{"compound": "VB₃ (vanadium boride)", "space_group": "C2/m, no. 12", "system": "neutral v_B (3-fold site), V-rich case, periodic cell with 24 atoms", "method": "PET-OMat-S (machine-learned potential)", "formation energy [eV]": 1.37}
{"compound": "Hf-Cu compound Hf₃Cu", "space_group": "P4/mmm, no. 123", "system": "Zn_Cu, sublattice concentration 1/8", "method": "HSE12s", "density of states N(E) averaged over approximately EF ± 0.4 eV [states/eV per atom]": 0.762}